BaSrZr2O6 in Pmm2, -1% uniaxial strain along [100] | PBEsol | calculated smallest direct gap 3.514 eV
GeRu4Si3 in #146 | vdW-DF-C09 | calculated smallest direct gap 0.276 eV
orthorhombic perovskite BaO3Ti, biaxially strained by -1% in the (001) plane | GW (G0W0 from PBE) | calculated smallest direct gap 4.374 eV; vs measured: unstrained BaO3Ti (P4mm): smallest direct gap 3.05 eV (298 K, optical absorption)
Ga3Al3As2Sb4 in Cm, -2.4% biaxial strain in the (100) plane | r²SCAN | calculated smallest direct gap 0.505 eV